Simulation summary

Formula & Symmetry & Theory & Remark & Result \\
\hline
HfTaS3Te & P3m1 & r2SCAN+rVV10 & doubtful & average DOS within approximately ±0.2 eV of the Fermi level 0.460 states/eV per atom \\
Cu$_{4}$HfSc$_{5}$ & #123 & DFT (r2SCAN) & - & average DOS within approximately ±0.2 eV of the Fermi level 0.759 states/eV per atom; arithmetic mean of the Voigt and Reuss shear moduli 43.83 GPa; isotropic Young's modulus in the Voigt–Reuss–Hill (VRH) scheme 113.2 GPa; elastic modulus C$_{11}$ 146.8 GPa; elastic modulus C$_{12}$ 62.45 GPa; elastic modulus C$_{13}$ 64.15 GPa \\